According to r²SCAN, a dilute La solute on Sc's site in Sc5S6 (C2/m) (remark: with a chemical potential of -2.12 eV for the replaced atom) has a heat of solution from its element of -1.79 eV.
According to r²SCAN, the (10-11) face of Ba<sub>3</sub>W<sub>2</sub>O<sub>9</sub> (R-3c, No. 167) (terminated by O (out of BaO<sub>2</sub>), with BaO (out of BaO<sub>2</sub>) and O beneath) has an outer atoms move out from slab middle (O) of -0.04 Å.
According to r²SCAN, a self-trapped electron polaron in calcium ferrite-type SrSc<sub>2</sub>O<sub>4</sub> has a trapping energy of 0.01 eV, a level below conduction band of 0.59 eV and a distortion energy of 0.58 eV.
At the r2SCAN+rVV10 with HSE06 band edges level, Sb on Ge's site in MgCdGe2As4 (I-4) (site 2d at 0 0.5 0.75) shows a transition level above valence band (+1/0) of 1.10 eV and a transition level below conduction band (+1/0) of 0.01 eV.
At the PBE0 level, a Sc-on-Hf substitution paired with a Ta-on-Hf substitution (ScHf–TaHf) in polar orthorhombic HfO<sub>2</sub> (Pca2<sub>1</sub>, No. 29) shows a transition level above valence band (+1/0) of 0.95 eV, a transition level above valence band (0/-1) of 5.22 eV and a transition level above valence band (-1/-2) of 5.78 eV.
According to r²SCAN, a neutral Si-site vacancy (VSi) in Nb<sub>5</sub>Si<sub>3</sub> (I4/mcm, No. 140) (8h site at (0.37, 0.87, 0), Si-rich conditions) has a formation energy of 2.92 eV.
According to DD-RSH-CAM, Al on Ti's site in TiAs2O7 (C2/c) (remark: further charges may be stable) has a transition level above valence band (0/-1) of 2.19 eV and a transition level below conduction band (0/-1) of 4.25 eV.
According to HSE06, Mg on Sc's site in SrCuScSe2S (Cmcm) has a transition level above valence band (0/-1) of 0.02 eV and a transition level below conduction band (0/-1) of 1.59 eV.
According to DD-RSH-CAM, the Bi self-interstitial (Bi<sub>i</sub>) in rhombohedral BiI<sub>3</sub> (remark: further charges may be stable) has a transition level above valence band (+3/-1) of 2.06 eV and a transition level below conduction band (+3/-1) of 1.45 eV.
According to r²SCAN, the (001) face of NbCuGa<sub>2</sub> (P4/mmm, No. 123) (terminated by half a layer of Ga, with NbCu beneath) has an outer atoms move out from slab middle (Ga) of -0.17 Å.
According to HSE06, a chemically disordered alloy of Gd<sub>0.875</sub>Y<sub>0.125</sub>TaO<sub>4</sub> (C2/c, No. 15) has a theoretical band gap of 5.72 eV.
According to r2SCAN with HSE06 band edges, a F-on-Te substitution (FTe) in OsTe<sub>2</sub> (Pnnm, No. 58) (remark: further charges may be stable) has an emission width at 300 K (hole capture at charge -1) of 0.27 eV.
At the r²SCAN level, the (001) face of LaIr<sub>2</sub>SnP (P4/nmm, No. 129) (terminated by half a layer of La, with Ir beneath) shows a work function of 2.36 eV.
At the r²SCAN level, the (001) surface of ErRh2Si2 (I4/mmm) (ending in Si over 2 Rh) shows a work function of 4.67 eV.
According to DD-RSH-CAM, a Mg-on-Sc substitution (Mg<sub>Sc</sub>) in ScVO<sub>2</sub>(SeO<sub>3</sub>)<sub>2</sub> (P2<sub>1</sub>/c, No. 14) (remark: further charges may be stable) has a transition level above valence band (0/-1) of 1.60 eV and a transition level below conduction band (0/-1) of 4.15 eV.
At the r²SCAN level, the (10-10) face of Mg<sub>2</sub>NbRh<sub>3</sub> (P-3m1, No. 164) (MgRh-terminated, with NbRh beneath) shows a work function of 3.89 eV.